Crystal	Space group	Functional	Energy above the hull (EAH) [meV per atom]	Cohesive energy per atom [eV per atom]	Volumetric mass density [g/cm³]	Formation energy with SOC [eV per atom]
Al<sub>2</sub>PuCl<sub>8</sub>	C2/c	r2SCAN+rVV10	82	3.93	3.22	-1.923